Calculated properties

At the HSE06 ΔSCF on r2SCAN geometries level, the complex formed by N incorporated on the O sublattice and Ga incorporated on the Zr sublattice in baddeleyite (zirconium dioxide) (charge +2, on the O site with 3 Zr at 2.05 to 2.16 Å, atom: N with 2 O at 1.42 to 1.46 Å, 1 Ga at 1.91 Å and 1 Zr at 2.43 Å, part of the defect) (remark: such values missed their lab check) shows a core-level N 1s binding-energy shift (relative to N on O's site at charge -1) of 6.20 eV.

At the r2SCAN ΔSCF level, the complex formed by Mg incorporated on the Si sublattice and Mg incorporated on the Si sublattice in β-silicon nitride (charge -2, atom: N with 1 N at 1.58 Å, 1 Si at 1.76 Å and 2 Mg at 2.03 to 2.04 Å, 2.0 Å from the defect) (remark: such values missed their lab check) shows a core-level N 1s binding-energy shift (relative to the same site in the perfect crystal) of -0.29 eV, a core-level N 1s binding-energy shift (relative to the mean over N's sites in the perfect crystal) of -0.60 eV, an initial-state part of the N 1s shift (relative to the same site in the perfect crystal) of -0.08 eV and a final-state (screening) part of the N 1s shift (relative to the same site in the perfect crystal) of -0.21 eV.